- Si self-diffusion along the Σ9 (221)[1-10] symmetric tilt grain boundary in diamond-cubic Si, charge 0: PBEsol (remark: not checked against measurements; not relaxed in its magnetic state) Si vacancy formation energy 3.15 eV